First-principles data

SrAu₂Sb (Cmcm, #63) | r²SCAN | imaginary part of the interband dielectric function at 0.5 eV 16 | imaginary part of the interband dielectric function at 0.75 eV 14 | imaginary part of the interband dielectric function at 1 eV 17 | imaginary part of the interband dielectric function at 1.25 eV 15 | imaginary part of the interband dielectric function at 1.5 eV 19 | imaginary part of the interband dielectric function at 2 eV 16
CuFe₂InSe₄ (I4̄2m, #121) | r²SCAN | C11 74.0 GPa | C12 55.9 GPa | C13 52.2 GPa | C33 81.3 GPa | C44 31.3 GPa | C66 29.2 GPa
ScPdP (P21/m) | r²SCAN | ⟨V_Bader⟩(Sc) 10.5 Å3 | ⟨V_Bader⟩(Pd) 17.7 Å3 | ⟨V_Bader⟩(P) 19.2 Å3
NbWIr₂ (P4/mmm, #123) | r²SCAN | average interband dielectric loss factor ε″ over the 800–2500 nm band 15
SrAuTeO6 (C2) | r²SCAN | valence-band separation Ev1 − Ev2 within the VBM spin channel 0.85 eV
Hf₆RhAs₂ (P6̄2m, #189) | r²SCAN | E_f -0.8 eV per atom
HgCd₇Te₈ (F4̄3m, #216) | r2SCAN+rVV10 | electron band mass 0.09 m₀
Mg₂Co₃Si (R3̄m, #166) | r2SCAN with spin–orbit coupling | orbital magnetic moment of cobalt with spins along c 0.080 μ_B | Co orbital moment for magnetization along the a axis 0.057 μ_B
NaMg2(SeO3)2(OH) (Pnma) | r²SCAN | energy above the convex hull 0.0 meV/atom | cohesive energy Ec 4.22 eV per atom | crystal density 3.44 g/cm3
TaVGa (Imma, #74) | r²SCAN | bulk modulus 178 GPa
akimotoite (magnesium metasilicate) (R3̄, #148) | HSE06 | theoretical bandgap energy 8.1 eV [experiment: MgSiO3 (enstatite, Pbca): band gap = 8.8 eV (300 K, normal-incidence specular reflectance)]
ZnIn₂TeS₃ (P1, #1) | r2SCAN+rVV10 | VB1–VB2 splitting 0.29 eV
HgCd₂SeS₂ (Cmc2₁, #36) | r2SCAN+rVV10 | C44 12.4 GPa | C55 12.0 GPa | C66 13.5 GPa
Pb₂OsO₆ (P2₁/c, #14) | r²SCAN | L* (CIELAB colour) 65 | CIELAB a* (+ red, − green) 3 | CIELAB yellow-blue coordinate b* 7 | chroma C* 7
CuAuTe (C2/m, #12) | r2SCAN+rVV10 | L* (CIELAB colour) 73 | CIELAB a* (+ red, − green) 0.00 | CIELAB yellow-blue coordinate b* -1 | chroma C* 1
Sc2HfPt9 (P4/mmm) | r²SCAN | E_f -1.1 eV per atom
TiVZn₂ (P4/mmm, #123) | r²SCAN | principal EFG component Vzz at the Ti site 1.81 ×10²¹ V/m² | asymmetry parameter η of the Ti EFG tensor 0.31 | magnitude of the Ti quadrupole coupling constant 10.8 MHz | highest nuclear quadrupole resonance frequency of titanium 2.29 MHz | principal EFG component Vzz at the V site -0.27 ×10²¹ V/m² | asymmetry parameter η of the V EFG tensor 0.72
BiFeO₄ (Cmmm, #65) | r2SCAN+U | ⟨V_Bader⟩(Bi) 12.6 Å3 | ⟨V_Bader⟩(Fe) 7.8 Å3 | ⟨V_Bader⟩(O) 13.0 Å3
Na₂AgYCl₆ (R3, #146) | r2SCAN+rVV10 | VB1–VB2 splitting 0.00 eV
CuAgGa₄ (P4/mmm, #123) | r²SCAN | imaginary part of the interband dielectric function at 0.5 eV 57 | imaginary part of the interband dielectric function at 0.75 eV 40 | imaginary part of the interband dielectric function at 1 eV 53 | imaginary part of the interband dielectric function at 1.25 eV 38 | imaginary part of the interband dielectric function at 1.5 eV 30 | imaginary part of the interband dielectric function at 2 eV 33
MgMnTe₄ (P2₁/c, #14) | r2SCAN+rVV10 | net spin moment 0.0 Bohr magnetons per atom
Hf₂NiSi₂ (P4/mbm, #127) | r²SCAN | L* (CIELAB colour) 76 | CIELAB a* (+ red, − green) 3 | CIELAB yellow-blue coordinate b* 4 | chroma C* 5
RbSrCrCl₆ (P3̄1c, #163) | r2SCAN+U+rVV10 | nearest-neighbour Cr–Cl distance 2.37 Å | nearest-neighbour Sr–Cl distance 2.88 Å | nearest-neighbour Rb–Cl distance 3.21 Å
Ca₂NiPtO₆ (C2/m, #12) | r2SCAN+U | DOS at EF 0.44 per eV per atom